Calculated properties

1. Mg3Zn2S5 (space group C2/m): r2SCAN mean distance from the S site to its 6 nearest neighbours 2.575 Å
2. PbSn₅S₆ (space group C2/m, no. 12): r2SCAN mean distance from the S site to its 6 nearest neighbours 2.918 Å
3. Ca4YScS6 (space group C2/m): r2SCAN mean distance from the S site to its 6 nearest neighbours 2.783 Å